DFT results

SbNO in Cc, no. 9 (+0.5% equibiaxial strain in (001)) was studied in DFT-r2SCAN, where its calculated smallest direct gap equals 2.150 eV.
Within PET-MAD-S 1.6 (machine-learned potential), TiMoGeC₃ in P3m1, no. 156 (-0.8% equibiaxial strain in (0001)) is found to have a strain energy of 1.155 meV atom⁻¹ and an average of the two in-plane principal stresses (tension taken as positive) of -1.978 GPa.
Within DFT-HSE06, ordered Si₀.₅Sn₀.₅ in P6̄m2, no. 187 (external pressure of 0.5 GPa) is found to have a calculated band-gap energy of 0.69 eV.
Within DFT-HSE06, ZrAgAl in P-6m2 (+1.5% uniaxial strain along [0001], other dimensions held) is found to have a lowest zone-centre optic mode frequency (negative when imaginary) of 108.0 cm⁻¹.